First-principles data

compound, symmetry, system, theory, remark, result
α-cristobalite SiO2(101) with a single-silanol density of 4.9 nm⁻², -, "band of the symmetric Si-O stretch of O bonded to two Si (mixed with the skeletal bend at Si bonded to C and three O; motion of the slab's own bonds; one mode per cell) at the reacting site after the step O-H* + Si(nPr)(OMe)3 → O-Si(nPr)(OMe)2* + MeOH, 1.6 nm² surface cell", r²SCAN+rVV10, "such values missed their lab check in r2SCAN+rVV10; the product may have lower forms; less sure, as it couples to atoms that were held", harmonic frequency 759 cm⁻¹
beta-Si3N4, P63/m, "Al on Si's site next to C on Si's site, charge -1, Cs symmetry, local vibrational mode: the 2nd highest of 2, in a phonon gap", r2SCAN, "its lab check passed, but had no case like this", harmonic vibrational frequency 782 cm⁻¹; harmonic wavenumber ν̃ with the defect's carbon-12 atom replaced by carbon-13 775 cm⁻¹
m-hafnium(IV) oxide, -, "complex of a carbon dopant on an oxygen site and a lutetium dopant on a hafnium site, charge +3, at a 3-fold site of O, C1 symmetry, local vibrational mode: the 2nd highest of 3, an asymmetric O-C-O stretch", HSE06 at r²SCAN's lattice, "its lab check passed, but had no case like this; the structure may be metastable in r2SCAN", harmonic vibrational frequency 1239 cm⁻¹
gaseous SiH2I⁺, -, "singlet, cation of: iodosilyl radical", ωB97X-D3(BJ), -, "ω_harm (mode 1 of 6, numbered by increasing wavenumber) 472 cm⁻¹; ω_harm (mode 2 of 6, numbered by increasing wavenumber) 567 cm⁻¹; ω_harm (mode 3 of 6, numbered by increasing wavenumber) 666 cm⁻¹; ω_harm (mode 4 of 6, numbered by increasing wavenumber) 946 cm⁻¹; ω_harm (mode 5 of 6, numbered by increasing wavenumber) 2320 cm⁻¹; ω_harm (mode 6 of 6, numbered by increasing wavenumber) 2367 cm⁻¹"
"hydroxylated α-Al2O3(0001), with 15.3 bridging OH per nm²", -, "band of the bend of OH bonded to two Al (mixed with the bend of OH bonded to two Al and Hf; the highest in wavenumber of 4 such; one mode per cell) at the reacting site after the step O-H* + Hf(MeCp)2Me(OMe) → O-Hf(MeCp)2(OMe)* + CH4, 1.4 nm² cell", rev-vdW-DF2, such values missed their lab check in r2SCAN+rVV10; the product may have lower forms, harmonic frequency 998 cm⁻¹
gaseous TaFCl2, -, name: dichlorofluorotantalum, ωB97X-D3(BJ), a ground state's spin is unsure, "ω_harm (mode 1 of 6, numbered by increasing wavenumber) 89 cm⁻¹; ω_harm (mode 2 of 6, numbered by increasing wavenumber) 108 cm⁻¹; ω_harm (mode 3 of 6, numbered by increasing wavenumber) 123 cm⁻¹; ω_harm (mode 4 of 6, numbered by increasing wavenumber) 394 cm⁻¹; ω_harm (mode 5 of 6, numbered by increasing wavenumber) 419 cm⁻¹; ω_harm (mode 6 of 6, numbered by increasing wavenumber) 708 cm⁻¹"
"Ge(100)-(2×1), with one OH and one H on each dimer, and every OH on the same side of the row", -, "band of the twist of CH2 bonded to C and N (mixed with the rock of CH3 bonded to C; the lower in wavenumber of 2 such; 2 modes per cell) at the reacting site after the step O-H* + Hf(NEtMe)4 → O-Hf(NEtMe)3* + HNEtMe, 1.3 nm² cell", PBEsol, the product may have lower forms, harmonic freq. (intensity-weighted avg.) 1230 cm⁻¹
clean Mo(110), -, "band of the up-and-down vibration of H bonded to three Mo (mixed with the in-plane vibration of H bonded to three Mo; one mode per cell) at the reacting site before the step Br* + H* → HBr (earlier: HBr dissociates at a bond to H), 1.1 nm² surface cell", r²SCAN+rVV10, such values missed their lab check in r2SCAN+rVV10, harmonic frequency 1181 cm⁻¹; vibrational wavenumber in the harmonic approximation with hydrogen exchanged for deuterium 835 cm⁻¹
AlN(10-10) with NH2 and H coadsorbed one per site on all first-layer Al and N atoms respectively, -, "band of the bend of NH bonded to Al and Hf (mixed with the rock of NH2 bonded to Al; the lower in wavenumber of 2 such; one mode per cell) at the reacting site after the step N-H* + Hf(NEtMe)4 → N-Hf(NEtMe)3* + HNEtMe, 0.9 nm² surface cell", PBEsol, the product may have lower forms, harmonic frequency 670 cm⁻¹
monoclinic indium gallium zinc oxide, P2/m, "complex of a nitrogen dopant on an oxygen site and a nitrogen dopant on an oxygen site, Ga and Zn ordered in rows, charge +3, C1 symmetry, local vibrational mode: the only one found about its light atoms, mainly a stretch of N-N", HSE06 at r²SCAN's lattice, "its lab check passed, but had no case like this; further local modes may be missing", harmonic vibrational frequency 2000 cm⁻¹
gaseous SOI2⁺, -, "doublet, rearranged, cation of: diiodooxosulfur", ωB97X-D3(BJ), -, "ω_harm (mode 1 of 6, numbered by increasing wavenumber) 138 cm⁻¹; ω_harm (mode 2 of 6, numbered by increasing wavenumber) 164 cm⁻¹; ω_harm (mode 3 of 6, numbered by increasing wavenumber) 251 cm⁻¹; ω_harm (mode 4 of 6, numbered by increasing wavenumber) 329 cm⁻¹; ω_harm (mode 5 of 6, numbered by increasing wavenumber) 402 cm⁻¹; ω_harm (mode 6 of 6, numbered by increasing wavenumber) 1340 cm⁻¹"
pristine Si(001)(2×1), -, "band of the symmetric Si-H stretch of SiH3 bonded to Si (one mode per cell) at the reacting site after the step SiH4(g) → SiH3* + H* (at the two atoms of one dimer (bare Si and bare Si)), 2.4 nm² surface cell", rev-vdW-DF2, the product may have lower forms, harmonic frequency 2121 cm⁻¹
4H-carborundum, P6_3mc, "complex of a sulfur dopant on a carbon site and a hydrogen interstitial defect, 4H polytype, charge +1, Cs symmetry, local vibrational mode: the highest of 3, mainly a stretch of Si-H", r2SCAN, -, harmonic vibrational frequency 2171 cm⁻¹; harmonic wavenumber with deuterium substituted for the hydrogen atom of the defect 1553 cm⁻¹
"Co(0001), with a full layer of H in fcc hollows", -, "band of the up-and-down vibration of H bonded to three Co (mixed with the in-plane vibration of H bonded to three Co; 16 modes per cell), 0.8 nm² surface cell", PBEsol, such values missed their lab check in r2SCAN+rVV10, harmonic freq. (intensity-weighted avg.) 1220 cm⁻¹
beta-gallium sesquioxide, -, "complex of a carbon dopant on an oxygen site and a tin dopant on a gallium site, charge +1, at a 3-fold site of O and a 6-fold site of Ga, Cs symmetry, local vibrational mode: the only one, mainly a stretch of Sn-C", r2SCAN, "its lab check passed, but had no case like this; may lie within the host's longitudinal optical band", harmonic vibrational frequency 842 cm⁻¹
hafnon (hafnium(IV) silicate), -, "complex of a phosphorus dopant on a silicon site and a hydrogen interstitial defect, charge 0, Cs symmetry, local vibrational mode: the highest of 6, mainly a stretch of P-H", RPBE at r²SCAN's lattice, "rough, as the stretch pulls hard on its neighbours", harmonic vibrational frequency 2564 cm⁻¹